crystal & method & interfacial work of separation [J m-2] & shortest nearest-neighbour distance across the interface [Å] & interface dipole Δ [eV] \\
\hline
ZnV2O6(001) with a BeF2(10-10) overlayer, coincidence cell 2 & r²SCAN+rVV10 & 1.12 & 1.60 & 1.74 \\